tetragonal LiCa2CuSb4 in I-4m2 by r2SCAN+rVV10 -> E_f -0.64 eV/atom
orthorhombic K2PdTe in Cmcm by derived from perturbation theory for the dielectric response (r2SCAN) -> greatest of the three principal refractive indices 2.91, average Pd BEC -0.61 e
cubic Cs2SbF7 in Fm-3m by HSE06, on the structure from r2SCAN -> electronic contribution to the relative permittivity at the HSE06 level 2.20
Lu5YPd4 in P4/mmm by r2SCAN -> density ρ 10.32 g cm⁻³, energy above the convex hull of competing phases 40 meV per atom, cohesion energy 4.93 eV/atom, total density of states (TDOS) at E_F 0.66 per eV per atom
monoclinic Sr2TaSbO6 in P2_1/c by r2SCAN -> volume per atom 14.3 Å3/atom
Cr3Pt in Pm-3n by BEEF-vdW -> E_f -0.06 eV/atom
tetragonal NiPtIn2Sn2 in P-4m2 by r2SCAN, for the best-conducting or the mean polarisation (remark: above a zero of ε1 at 1.70 eV that is too damped to count) -> energy ħω_pl of the lowest plasma resonance (highest-conductivity or mean polarisation) 13.61 eV
cubic UZr3C4 in Pm-3m by r2SCAN -> E_f -0.79 eV/atom
monoclinic Te3O5F2 in P2_1 by r2SCAN, of the electrons alone, at long wavelengths -> birefringence 0.229, refractive index 2.017
rhombohedral K2TaNbO6 in R3m by HSE06 -> calculated E_g 3.74 eV [measured: KTa0.5Nb0.5O3 (alloy): band gap 3.6 eV]
monoclinic FeSbSe in P2_1/c by r2SCAN -> volume per atom 18.0 Å3/atom
tetragonal Y2IrC2 in I4/mmm by r2SCAN+rVV10 -> majority-minus-minority spin polarisation of the current 0.0 %, rms Fermi velocity 3.37 10⁵ m/s, smallest principal value of the plasma frequency tensor 2.85 eV, product of bulk resistivity and electron mean free path 17.5 10⁻¹⁶ Ω m², ρλ along the best axis 12.1 10⁻¹⁶ Ω m², product of bulk resistivity and mean free path along the least favourable axis 22.4 10⁻¹⁶ Ω m²